First-principles data

TiMoP2 in P-3m1 was studied in DFT (r2SCAN), where its lightness (L*) equals 78, its CIELAB a* equals 0.00, its CIELAB b* (+ yellow, − blue) equals 5 and its CIELAB chroma C* equals 5.
Within r²SCAN+rVV10, (NH4)3(HSO4)(SO4) in C2 is found to have an electron effective mass m_e* at 12° from a of 0.53 m_e, an effective electron mass in the b direction of 0.54 m_e and an electron effective mass along a direction 12° from the reciprocal axis c* of 0.55 m_e.